First-principles data

With r²SCAN+SOC, we obtain for the tetragonal Pt4Ru5(100) surface (I4/mmm) (8.1 Å thick film) (remark: doubtful: it includes the strain energy of another functional's geometry) a surface energy σ of 2.8 J/m^2.